DFT results

formula & symmetry & system & method & electronic density of states near the Fermi level (within about 0.4 eV) [states/eV per atom] \\
\hline
Pt$_{5}$S$_{2}$Se$_{6}$Te$_{2}$ & Cm & Vac$_{Te}^{0}$ center (site 1 of 2), 30-site supercell & rVV10 & 0.366 \\